{"compound": "Na₃Sc₂PuS₆", "space_group": "C2/m, no. 12", "method": "r2SCAN shifted to the HSE06 gap", "refractive index extrapolated to infinite wavelength": 2.27, "ion-clamped dielectric constant": 5.15, "index of refraction at 589 nm": 2.41, "long-wavelength refractive-index anisotropy": 0.208, "Δn at 589 nm": 0.293, "direct-transition absorption onset at α = 1 × 10⁴ cm⁻¹ [eV]": 2.55}
{"compound": "KPbScCl₆", "space_group": "P-31c, no. 163", "method": "r2SCAN+rVV10 shifted to the HSE06 gap", "refractive index extrapolated to infinite wavelength": 1.79, "ion-clamped dielectric constant": 3.21, "index of refraction at 589 nm": 1.83, "long-wavelength refractive-index anisotropy": 0.067, "Δn at 589 nm": 0.077, "Abbe no.": 27}